DFT results

r²SCAN+rVV10 gives the (201̄) facet of Ta₄Co₂Se₁₃ in No. 12 (no spin) a specific surface energy of 0.2 J/m2.

r²SCAN predicts that the (0001) facet of Mg₈PbSi₇F₄₈ in No. 148 has a specific surface energy of 0.8 J/m2.

r²SCAN predicts that the (11-21) surface of Ta2Co3Si in P63/mmc has a specific surface energy of 2.9 J/m2.

r²SCAN gives the (11-2) surface of La2Be2O5 in C2/c a specific surface energy of 1.0 J/m2.

r²SCAN predicts that the (331) facet of pyrochlore Zr₂Sm₂O₇ has a specific surface energy of 1.3 J/m2.

r²SCAN+rVV10 gives the (100) facet of Sn₃Mg₂Se₅S₃ in No. 198 a specific surface energy of 0.4 J/m2.

r²SCAN predicts that the (2-1-13) surface of Fe8Ga in R-3 has a specific surface energy of 2.3 J/m2.

r²SCAN+rVV10 predicts that the (311) facet of Al₃GaSb₄ in No. 215 has a specific surface energy of 0.8 J/m2.